Calculated properties

r²SCAN+rVV10 predicts that a 5-atom Co cluster on bare Si(100), with buckled dimers (p(2×2)) (remark: this method missed its lab check; reactions weren't searched for, so a lower one may exist) has an energy of a form that breaks surface bonds, relative to the lowest intact form of -1.42 eV.
DFT (PBEsol) predicts that Al_5/θ-TaN(0001):NH (1 ML, on the next N sites) (remark: an idealized termination; the same calculation in r2SCAN+rVV10 missed its lab check; reactions weren't searched for, so a lower one may exist) has an energy of a form that breaks surface bonds, relative to the lowest intact form of -1.78 eV.
r²SCAN+rVV10 gives an adsorbed Ti 5-mer on clean rutile-type TiO2(110) (remark: depends on the slab's thickness; this method missed its lab check; reactions weren't searched for, so a lower one may exist) an energy of a form that breaks surface bonds, relative to the lowest intact form of -1.68 eV.
r²SCAN+rVV10 predicts that Mn_4 on Ru(0001) with 1 ML of H in fcc hollows (remark: this method missed its lab check; reactions weren't searched for, so a lower one may exist) has an energy of a form that breaks surface bonds, relative to the lowest intact form of -1.13 eV.
r²SCAN+rVV10 gives Mg_4/ZnO(10-10) (wurtzite, bare surface) (remark: this method missed its lab check; reactions weren't searched for, so a lower one may exist) an energy of a form that breaks surface bonds, relative to the lowest intact form of -1.16 eV.
r²SCAN+rVV10 gives Re_4 on clean C54 TiSi2(001) (remark: the thin slab distorts; the surface is metastable, as it has a lower form; this method missed its lab check; reactions weren't searched for, so a lower one may exist) an energy of a form that breaks surface bonds, relative to the lowest intact form of -2.66 eV.
r²SCAN+rVV10 predicts that a cluster of 2 Ru atoms on a MoTe2 monolayer (remark: this method missed its lab check; reactions weren't searched for, so a lower one may exist) has an energy of a form that breaks surface bonds, relative to the lowest intact form of -4.48 eV.
r²SCAN+rVV10 predicts that a 5-atom Re cluster on β-Si3N4(10-10) with 4.5 NH2 and 4.5 NH per nm² (remark: this method missed its lab check; reactions weren't searched for, so a lower one may exist) has an energy of a form that breaks surface bonds, relative to the lowest intact form of -3.64 eV.